compound  space group  system  theory  remark  result
H_i in the interfacial region of Al$_{2}$O$_{3}$ on Si(001)  -  0.8 Å into the Si from interface 1, the upper (001) face of Si against Al2O3, bonded to 1 O at charge +1, bonded to 1 Si at charge -1, Fermi level at the VBM of Si, against H2 molecules  DFT (r2SCAN)  one site in one model; its depth differs with its charge; not checked against measurements  defect formation energy in charge state +1 0.00 eV
bixbyite diindium trioxide  Ia$\bar{3}$  selenium at the oxygen position (Se$_{O}$), N↑ − N↓ equivalent to 0 μB at q = +6 and 1 μB at q = +5  r2SCAN + one-dimensional multiphonon theory with HSE06 coupling  it has rearranged away from the named sites; one charge is never the lowest (negative U); an unsure charge correction; one vibration describes it poorly; from an extrapolated curve; near or past the s-wave limit, so it only shows fast capture; such values missed their lab check badly, and real capture can be far faster  electron capture cross section by direct multiphonon emission at room temperature for the defect in charge state +6 6.3e-13 cm²
amorphous mixed oxide of indium, gallium and zinc in the atomic proportions 1:3:6  -  O atom (bonded to 1 In, 1 Ga and 1 Zn; 3.98 Å from the defect) at an O vacancy with one H 2.3 Å away (charge -1; as H on metal; the missing O was bonded to 1 Ga and 3 Zn; the metals nearest to the vacant site are Ga at 1.5 Å, Zn at 1.7 Å, Zn at 1.7 Å, Zn at 2.6 Å and In at 3.4 Å)  DFT (r2SCAN)  such values missed their lab check; a learned potential made the glass; metals trap two of the electrons, and in HSE06 such forms are almost never as stable as charge +1  oxygen-17 quadrupolar coupling C_Q 3.80 MHz; EFG asymmetry parameter η 0.14
amorphous InGaZnO4 (cooled at 3 K/ps)  -  O atom (bonded to 1 In, 1 Ga and 2 Zn; 2.96 Å from the defect) at an O vacancy holding one H (charge -1; as H on metal; the missing O was bonded to 2 Ga and 2 Zn; nearest metals Ga at 1.6 Å, Zn at 1.7 Å, Zn at 2.0 Å, Ga at 2.5 Å and Zn at 3.4 Å)  DFT (r2SCAN)  not checked against measurements; a learned potential made the glass; it may ionize in a larger cell; metals trap two of the electrons, and in HSE06 such forms are almost never as stable as charge +1; without the cell's charged background, about 0.2 eV higher per unit of positive charge; with the core hole its sign may differ  initial-state O 1s core-level binding energy shift relative to the O average in the defect-free film 0.09 eV; O 1s binding energy shift without final-state effects, relative to the same atom in the absence of the defect -0.01 eV
Ni occupying W sites at the (211) twin boundary of C11b WSi$_{2}$  -  most compressed W substitutional site, solute coverage 1/0.85 nm⁻²  DFT (r2SCAN)  not checked against measurements  ΔE$_{seg}$ from a substitutional site in bulk WSi$_{2}$ (negative = attractive) -0.66 eV
Ru (elemental ruthenium)  P6$_{3}$/mmc  substitutional-interstitial Ta-O pair (Ta on the Ru site), 96-site cell, 1.91 Å separation, no common host neighbours, O with 3 Ru neighbours  RPBE on rescaled r2SCAN geometries  not checked against measurements  E$_{b}$ (positive if bound) 0.374 eV
the reaction CoCl2* → CoCl* + Cl* on Si-terminated CoSi2(111) precovered with 9.0 Cl per nm²  -  1.12 nm² cell  rev-vdW-DF2  this method missed its lab check on clean surfaces' barriers; the saddle has no imaginary mode on a rigid slab; the surface itself rearranges; the layer rearranges into a higher form than its reference, and a lower one may exist; may include a further rebuilding of the surface; any barrier to entering the layer is left out; the saddle is mainly another motion than the bond's breaking  energy of the activated complex relative to the reactant in the gas phase -0.39 eV
amorphous mixed oxide of indium, gallium and zinc in the atomic proportions 2:1:3  -  In atom (bonded to 6 O; 3.72 Å from the defect) at an O vacancy (charge +2; the missing O was bonded to 2 In and 2 Zn; nearest metals Zn at 1.8 Å, In at 2.6 Å, Zn at 2.6 Å, In at 2.7 Å and In at 3.4 Å)  DFT (r2SCAN)  not checked against measurements; a learned potential made the glass; includes a lasting rearrangement of the glass; without the cell's charged background, about 0.2 eV higher per unit of positive charge; with the core hole its sign may differ  initial-state In 1s core-level binding energy shift relative to the In average in the defect-free film -0.35 eV; In 1s binding energy shift without final-state effects, relative to the same atom in the absence of the defect -0.18 eV
amorphous mixed oxide of indium, gallium and zinc in the atomic proportions 1:2:1  -  In atom (neighbours O at 2.14, 2.15, 2.19 and 2.25 Å; H at 1.76 Å; nearest metal Ga at 3.22 Å; 1.76 Å from the defect) at an O vacancy holding one H (charge -1; as H on metal; the missing O was bonded to 1 In, 1 Ga and 1 Zn; nearest metals Zn at 1.7 Å, Ga at 1.9 Å, In at 2.6 Å, Ga at 3.0 Å and Ga at 3.4 Å)  HSE06 ΔSCF on r2SCAN geometries  not checked against measurements; a learned potential made the glass; it may ionize in a larger cell; metals trap two of the electrons, and in HSE06 such forms are almost never as stable as charge +1; without the cell's charged background, about 0.2 eV higher per unit of positive charge  In 3d core-level shift (CLS) from the mean In binding energy in the pristine film -0.15 eV
CH$_{3}$CH(CH$_{3}$)OH* dissociation to CH$_{3}$CH(CH$_{2}$)OH* + H* on PF$_{3}$/Mo(110) with 3.6 PF$_{3}$ species/nm²  -  surface cell area 1.12 nm²  harmonic transition-state theory on rev-vdW-DF2  this method missed its lab check on clean surfaces' barriers; may be too fast, as any rise to the separated fragments isn't counted  log10 k$_{fwd}$ (s⁻¹) at 200 °C 7.2; log10 k$_{fwd}$ (s⁻¹) at 300 °C 8.1; log10 k$_{fwd}$ (s⁻¹) at 400 °C 8.7
W$_{2}$C (tungsten hemicarbide)  P$\bar{3}$1m  V_W–N complex, relative to the vacancy-free host, N adjacent to 5 W and 2 C, NH$_{3}$ as N source and H$_{2}$ as by-product, pure W as reservoir for the removed W  DFT (r2SCAN)  not checked against measurements  solution energy E$_{sol}$ excluding zero-point energy 2.35 eV; E$_{sol}$ (with ZPE) 1.93 eV
monoclinic HfO2  P21/c  N on O's site next to Sn on Hf's site, charge 0, spin 1/2, on the O site with 3 Hf at a mean 2.08 Å, about C1 symmetry, nucleus: O with 4 Hf at 2.13 to 2.25 Å, 2.98 Å from the atom with the most spin  hybrid DFT (HSE06)  this charge is never the stable one  smallest-magnitude principal value of the ¹⁷O hyperfine tensor -2.37 MHz; oxygen-17 hyperfine interaction tensor eigenvalue with the middle absolute value -2.42 MHz; largest-magnitude principal value of the ¹⁷O hyperfine tensor -9.15 MHz; core contribution to the ¹⁷O Fermi contact term 1.58 MHz
amorphous Ga$_{2}$O$_{3}$  -  Ga atom (bonded to 4 O at 1.79 to 1.91 Å), quenched, defect-free, sample ID 6  LAK on r2SCAN geometries  such values missed their lab check; a learned potential made the glass; the sign means little, as η is near 1  ⁷¹Ga QCC (C_Q) -19.8 MHz
gaseous Hf(OEt)2  -  name: diethoxohafnium  G0W0@ωB97X-D3(BJ)//ωB97X-D3(BJ)  not checked against measurements  ionisation energy of occupied level 1, counted from the highest, degenerate levels grouped 6.4 eV; ionisation energy of occupied level 2, counted from the highest, degenerate levels grouped 10.7 eV; ionisation energy of occupied level 3, counted from the highest, degenerate levels grouped 11.1 eV; ionisation energy of occupied level 4, counted from the highest, degenerate levels grouped 11.1 eV; ionisation energy of occupied level 5, counted from the highest, degenerate levels grouped 13.5 eV; ionisation energy of occupied level 6, counted from the highest, degenerate levels grouped 13.8 eV
reaction Ir(MeCp)(cod)* + O* → Ir(MeCp)* + cyclo[CH(O)CH2CH2CHCHCH2CH2CH]* on Ir(111) precovered with 7.4 O per nm²  -  1.61 nm² cell, cod: 1,5-cyclooctadiene  optB88-vdW//rev-vdW-DF2  the same calculation in rev-vdW-DF2 missed its lab check on clean surfaces' barriers; includes a transfer of charge that depends on the cell, and is probably overstated; DFT didn't follow the whole path  reaction barrier referenced to the separately adsorbed reactants 2.37 eV
Cl-doped In$_{2}$O$_{3}$ (Ia-3, 4.8×10²⁰ cm⁻³, 1.04% of O sites substituted)  -  periodic charge-neutral doping, pristine r2SCAN lattice constants, SOC not included  LAK on r2SCAN geometries  the same calculation in HSE06 missed its lab check  calculated bandgap shift of the undoped host with the same number of added electrons and a uniform compensating background -0.002 eV; increase in the absorption threshold energy on adding the same number of electrons to the undoped host in jellium 0.820 eV; m*$_{e}$,opt of the undoped host at matched carrier density with jellium compensation 0.334 m₀; unscreened plasma frequency of the undoped host with the same number of electrons in a jellium background 1.40 eV
BN (boron nitride)  F$\bar{4}$3m  hydrogen–vacancy defect pair (H$_{i}$–V$_{B}$), charge 0, spin 1, about C3v symmetry, nucleus: B with 4 N at 1.56 Å, 2.89 Å from the atom with the most spin, mean of 3 alike  hybrid DFT (HSE06)  -  ¹¹B quadrupolar coupling constant C$_{Q}$ -0.01 MHz; Voronoi atomic spin population ρ -0.002 electrons; p contribution to the site's PAW-sphere spin magnetisation -0.002 electrons
parallel bilayer of MgBr$_{2}$ on HfSe$_{2}$ midway between AbC AbC and AbC BcA stacking  -  stacking listed bottom to top, anions in uppercase, layers strained to a common in-plane lattice constant  HSE06-D3(BJ) on r2SCAN+rVV10 geometries  not checked against measurements  Δφ (electrostatic potential in vacuum, above minus below) 71.6 mV
near-surface diffusion of atomic S into the Ti(0001) slab  -  1.9 S nm⁻², initial state: lowest-energy site ≤ 2.15 Å deep, final state: lowest-energy site 2.15–4.3 Å deep  r2SCAN+rVV10 on rescaled rev-vdW-DF2 geometries  not checked against measurements; magnetic, but relaxed without spin  effective barrier for the overall process, ZPE not included 1.59 eV
shorted FeCAP made of (001)-oriented Pca21 HfO$_{2}$ and Mo(110) electrodes  -  8 cation planes thick, bcc Mo strained to fit the film, abrupt single-domain model, polarization counted from cubic fluorite, with 1/2 O removed for each outermost cation at its top interface, polarized toward the top interface  PBEsol with a finer k-mesh on r2SCAN+rVV10 geometries  the same calculation in HSE06 missed its lab check  n-type Schottky barrier with polarisation pointing away from the interface 1.51 eV; electron barrier Φ$_{e}$ at the interface with positive bound polarization charge 0.85 eV; Φ$_{p}$ (P pointing away from the interface) 2.84 eV; hole barrier height for polarization directed toward the interface 3.50 eV
ordered Hf$_{0.5}$Zr$_{0.5}$O$_{2}$  Pc  hydrogen–carbon defect pair (H$_{i}$–C$_{O}$), O site, CN = 1 Hf + 2 Zr, ⟨d⟩ = 2.11 Å, M = 0 μB (q = +1) and 1 μB (q = 0)  DFT (r2SCAN)  one charge is never the lowest (negative U); this method missed its lab check  charge-state transition level (+/0) referenced to the VBM 2.29 eV; donor ionization energy (+/0) 2.18 eV
organosilicate glass (SiCOH) with 25% of its bridges as Si-CH$_{2}$-Si (Si$_{32}$C$_{16}$O$_{48}$H$_{32}$ model)  -  reaction Si-O + H2S → Si-SH + H-O of one molecule with one Si-O bond, for one representative 1.62 Å Si–O bond, attacked Si coordinated by 3 O and 1 C, leaving O by 2 Si, Si–O–Si angle 133°  PBE0-D3(BJ) on r2SCAN+rVV10 geometries  barely checked against measurements; the glass is a bond-switching model; probably about 0.2 eV too low, to judge by coupled cluster on molecules; the attacked bond doesn't fully break  E$_{TS}$ (vs. free gas + empty glass) 2.19 eV; reaction barrier measured from the molecule's most stable state beside the bond 2.81 eV
wurtzite GaN with Li on 12.5% of the cation sites and Ti on 25% of the cation sites  -  stress-free, one quasi-random Ga30Ti12Li6N48 cell, lowest unconstrained path found for polarization reversal in 48 formula units  DFT (r2SCAN)  not checked against measurements  ferroelectric switching energy barrier 59.9 meV per formula unit
otherwise clean Si(001)-2×1  -  reaction SiHCl2* → SiHCl* + Cl* (decomposition of an adsorbed fragment; the group's Cl moves to a surface Si atom that is three or more bonds from its site, and its Si atom bonds to a surface Si atom that is two bonds from its site) at the two atoms of one dimer (Si-SiHCl2 and Si-H), 2.36 nm² cell  transition-state theory on rev-vdW-DF2//r2SCAN+rVV10  r2SCAN+rVV10 missed its lab check on barriers; a state with two lone dangling bonds may have a lower, spin-polarized form; the reference surface relaxed to a lower form  log10(k/s⁻¹) at 400 °C 8.4; log10(k/s⁻¹) at 600 °C 9.3; log10(k/s⁻¹) at 800 °C 9.9; log10(k/s⁻¹) at 1000 °C 10.3